According to PBEsol, polar orthorhombic HfO2 (space group 29) with cation-site Ca at 6.25% and compensating O vacancies on 3.12% of the O sublattice ((001)-oriented film at 0% biaxial strain, single Hf30Ca2O62 special quasirandom structure) (remark: not checked against measurements) has an average low-frequency dielectric constant at constant strain of 21.9, a film k value (static, out-of-plane, fixed strain) of 22.9, a direction-averaged optical permittivity of 5.00, a static dielectric constant along the long a axis at fixed strain of 19.9, a static relative permittivity ε_r along the b axis at constant strain of 23.1 and a clamped static relative permittivity along the polar axis c of 22.9.
According to ωB97M-V/C-PCM//B3LYP-D4, the aqueous reaction Si(OH)3-NHSiH3 + HF + CH3COOH (Si–N cleavage, silicon nitride cluster model) (1 M pre-complexed etchant, +3 explicit H2O, associative route) (remark: this method missed its lab check; the change with temperature is unreliable; ωB97M-V's Si-N barriers are far below those from measured etch rates) has a common logarithm of the transition-state theory (TST) rate per bond per second with 1 molar pre-associated etchant at 80 °C of 5.7.
At the r2SCAN on r2SCAN+rVV10 geometries level, the reaction Si-CH3 + HCl → Si-Cl + CH4 of one molecule with one Si-CH3 bond in amorphous hydrogenated silicon carbide (a-SiC:H) containing 42 at.% hydrogen (Si40C44H60 model) (at one 1.89 Å bond picked as typical, with the attacked Si bonded to 3 C and 1 Si, and the leaving C to 3 H and 1 Si at angles of 107°, 107° and 119° to the bond) (remark: not checked against measurements; the glass is a bond-switching model) shows an E(pre-reaction complex) − E(empty glass) − E(free molecule) of -0.25 eV.
At the rev-vdW-DF2 level, the dissociation of adsorbed NH into adsorbed H and N on Si-terminated TaSi2(10-12) (remark: this method missed its lab check; the surface itself rearranges) shows an activation energy (E_a) relative to the adsorbed reactant state of 1.46 eV.